| formula | symmetry | case | functional | remark | result |
|---|---|---|---|---|---|
| NaTlO2 | I41/amd | (101) surface, 12.8 Å film | WC | - | theoretical band gap 1.07 eV |
| W2N3 | P63/mmc | sheet, 1 layer | HSE06+D3(BJ) | - | theoretical band gap 0.00 eV |
| CaC6 | P63/mmc | - | MGGAC | - | near-Fermi-level density of states (DOS, window half-width ≈ 0.4 eV) 0.196 states/eV per atom |
| (100) NiIr2O6 surface | P42/mnm | 6.6 Å thick layer | BEEF-vdW | doubtful: it includes the strain energy of another functional's geometry | surface formation energy 1.53 J/m2 |
| TiO | P-62m | Ce-for-Ti substitution (6-fold site), 11.1% Ce-doped | r2SCAN+rVV10 | doubtful: the average over energy may be far from the value at the Fermi level itself, and can even change the other way | near-Fermi-level density of states (DOS, window half-width ≈ 0.4 eV) 0.448 states/eV per atom |
| SnNb6GeC2 | Amm2 | - | PBEsol | - | volume 15.2 Å^3/atom |
| Cd7S4Se3 | R3 | - | LDA | - | theoretical occupied-unoccupied gap 0.000 eV |
| Ag3Te2 | P-421m | - | PET-OMAD-S (machine-learned potential) | - | volume 25.2 Å^3/atom |
| Hg3Zn3Cd2S2Te6 | C2 | - | PBEsol+D3 | - | conduction-band effective mass 0.04 m_e |
| NbSc2LiN4 | Fmm2 | - | MACE-MPA-0 (machine-learned potential) | - | volume 11.1 Å^3/atom |
| Mn2GaB2 | Cmmm | - | r2SCAN | doubtful: the cells may be in different spin or electronic states, so their differences needn't come from the stated change | magnetic moment 0.89 μ_B/atom |
| ScPtGa | P-62m | W substituting for Sc, 16.7% W | PBEsol | - | near-Fermi-level density of states (DOS, window half-width ≈ 0.4 eV) 0.488 states/eV per atom |
| InRu3Nb2 | P4/mmm | neutral Nb-on-In antisite defect, supercell size: 24 atoms | r2SCAN | - | near-Fermi-level density of states (DOS, window half-width ≈ 0.4 eV) 1.005 states/eV per atom |
| Ga4CoSc5 | P4/mmm | - | HSE06 | - | theoretical band gap 0.00 eV |
| AlMg3Ba2 | R-3m | neutral Mg-on-Ba antisite defect, relative to the pure elements, supercell of 24 atoms | SCAN+rVV10 | doubtful: it includes the strain energy of another functional's geometry | ΔE_f 0.96 eV |
| ScZrTiAl | P4/nmm | neutral Zr vacancy, 32-atom cell | HSE06 | - | near-Fermi-level density of states (DOS, window half-width ≈ 0.4 eV) 0.786 states/eV per atom |
| (100) V3Si2 surface | P4/mbm | 6.3 Å thick layer | PBEsol | - | near-Fermi-level density of states (DOS, window half-width ≈ 0.2 eV) 1.151 states/eV per atom |
| Ti3As | I-4 | Nb-for-Ti substitution (next to 2 As and 10 Ti), 1 of 24 replaced | HSE06 | - | near-Fermi-level density of states (DOS, window half-width ≈ 0.4 eV) 0.497 states/eV per atom |
| Pb2SnSTe2 | I4/mmm | - | HSE06 | doubtful: the cells may differ in a second way, such as a distortion that only some of them made, so their differences needn't come from the stated change | theoretical band gap 0.64 eV |
| BiSn3Te4 | R-3m | neutral native Sn interstitial, supercell size: 32 atoms | r2SCAN | - | near-Fermi-level density of states (DOS, window half-width ≈ 0.4 eV) 0.351 states/eV per atom |
| Au2Ca2Ba | I4/mmm | Cu-for-Au substitution, 1 of 10 replaced | r2SCAN | - | length of lattice vector a 4.837 Å; c-axis length 13.28 Å; ⟨d_NN⟩ (dopant site, 5-fold coordination) 3.027 Å; relative change in volume per atom -0.360 % |
| CrRh6Pd | P4/mmm | - | TASK | doubtful | near-Fermi-level density of states (DOS, window half-width ≈ 0.4 eV) 1.059 states/eV per atom; spin polarization near E_F -23.89 %; largest local spin magnetic moment μ_spin 3.297 μB |
| Fe2W3MnB4 | Amm2 | - | SevenNet-l3i5 (machine-learned potential) | - | volume 10.2 Å^3/atom |
| Pd4Ni | I4/mmm | - | MEAM (force field) | without LO-TO splitting | ω_max(Γ) 227 cm⁻¹ |